Crystal	Symmetry	Case	Method	Remark	net spin moment [μ_B/atom]	experimental value
Cr3S4-type Ti$_{2}$FeS$_{4}$(001) surface	#12	10.5 Å thick film	DFT (PBE)	-	0.39	-
trigonal CrNb$_{2}$Ta$_{3}$N$_{6}$	#143	-	r2SCAN meta-GGA	-	0.11	-
orthorhombic Co$_{2}$MnWP$_{2}$(100) surface	#31	5.3 Å thick film	DFT (PBEsol)	-	0.50	-
orthorhombic Cr$_{3}$InO$_{4}$Cl$_{4}$	#42	-	PBE+U	-	0.75	-
cubic NiMoSi	#216	-	DFT (PBE)	-	0.53	-
rhombohedral GdRbSe$_{2}$	#166	-	DFT (PBEsol)	-	1.75	-
L11 CuNi(11$\bar{2}$0) surface	-	8.8 Å thick film	DFT (PBE)	-	0.16	-
B2 iron rhodium	-	-	DFT-LDA	-	2.06	saturation moment per atom 1.85 μB (CsCl-type, polycrystal, 52.0 at.% Rh; high-temperature ferromagnetic phase, extrapolated to 0 K, magnetization)
rhombohedral NiO$_{8}$ICl	#146	freestanding sheet, number of layers: 1	PBE0	-	0.18	-
monoclinic VHf$_{2}$S$_{4}$Se$_{2}$	#8	-	PBE+D3(BJ)	-	0.12	-
orthorhombic NiCoFe$_{2}$(110) surface	#47	6.1 Å thick film	r2SCAN meta-GGA	-	2.04	-
rhombohedral NiClI	#160	freestanding sheet, 2-layer-thick film	LDA+U	-	0.66	-
hexagonal MnNbGe(10$\bar{1}$0) surface	#189	11.0 Å thick film	DFT-LDA	doubtful	0.43	-
CrO$_{2}$ (chromium(IV) oxide)	-	thin (001)-oriented layer, ca. 7 Å thick, outermost oxygen exchanged for selenium	r2SCAN+rVV10	-	0.75	-
PtNiCu2	C2/m	(010) surface, 3.9 Å film	DFT (PBEsol)	-	0.25	-
MnOF	Pnma	-	rev-vdW-DF2	-	1.33	-
MnCoAl2	P4/mmm	-	r2SCAN meta-GGA	doubtful	0.46	-
MoCo3	Pm-3m	(111) surface, 8.2 Å film	DFT (PBEsol)	-	0.29	-
Co (cobalt metal)	-	thin (10$\bar{1}$0)-oriented layer, ca. 11 Å thick, outermost cobalt exchanged for rhodium	DFT (PBEsol)	-	1.50	-
CdMnS2	R3m	-	DFT (PBEsol)	not the ground state	1.25	-
Au$_{2}$Ti	-	thin (001)-oriented layer, ca. 13 Å thick, outermost gold exchanged for mercury	DFT (PBEsol)	doubtful	0.16	-
GaFe$_{3}$	-	thin (111)-oriented layer, ca. 8 Å thick, outermost iron exchanged for manganese	DFT (PBE)	-	2.16	-
ramsdellite manganese(IV) oxide(100) surface	#62	13.6 Å thick film	PBE+U	not the ground state	1.00	-
ScVTa2O8	Imm2	-	SCAN	-	0.17	-